* bare Cu(111) slab, inhibitor layer of hexanethiol (bound by HexSH → C6H13S* + ½ H2), 1.48 nm² cell, 0.7 molecules per nm²: r²SCAN+rVV10 electron work function 4.22 eV
* pentane-2,4-dionate on the Mo(110) surface, 1.75 nm² cell, acac: acetylacetonate: rev-vdW-DF2 Φ(θ = 2.3 nm⁻²) 3.74 eV, Bader net charge per adsorbed species (mean) at 2.3/nm² -1.73 e, Φ(θ = 2.9 nm⁻²) 3.62 eV, Bader net charge per adsorbed species (mean) at 2.9/nm² -1.73 e